First-principles data

formula; case; functional; shortest O–Mo interatomic distance [angstrom]; Bader partial charge on the O solute [e]; change in grain boundary normal expansion with respect to the clean boundary [angstrom]
oxygen at the Σ11 [11̄0](113) symmetrical tilt grain boundary in body-centered cubic molybdenum; interstitial, 3.04 solute atoms per nm²; r²SCAN; 2.06; -1.24; 0.12